DFT results

[r2SCAN] ScZr3 (space group Imm2): enthalpy of formation = 0.00 eV atom⁻¹
[r²SCAN+rVV10] AuTe2Se (space group C2/m): enthalpy of formation = 0.00 eV atom⁻¹
[r2SCAN] CaLa2Ru6P6 (space group Immm): enthalpy of formation = -1.11 eV atom⁻¹
[r²SCAN+rVV10] RbNaSrCl4 (space group P21/m): enthalpy of formation = -2.44 eV atom⁻¹